First-principles data

* Mg5Cd2O7 [I4/mmm], +1.5% biaxial strain in the (001) plane: DFT-PBE (001) out-of-plane strain -1.272 %